Calculated properties

With DFT-r2SCAN, we obtain for an O atom (bonded to 1 Ga and 2 Zn; 2.90 Å from the defect) at an O vacancy holding one H (charge -1; as H on metal; the missing O was bonded to 2 Ga and 1 Zn; nearest metals Zn at 1.6 Å, Ga at 1.8 Å, Ga at 1.9 Å, Zn at 3.2 Å and In at 3.3 Å) in amorphous InGaZnO4 (remark: not checked against measurements; a learned potential made the glass; it may ionize in a larger cell; metals trap two of the electrons, and in HSE06 such forms are almost never as stable as charge +1; without the cell's charged background, about 0.2 eV higher per unit of positive charge; with the core hole its sign may differ) an initial-state O 1s binding-energy shift (relative to its element's mean in the defect-free film) of -0.46 eV and an initial-state O 1s binding-energy shift (relative to the same atom without the defect) of 0.03 eV.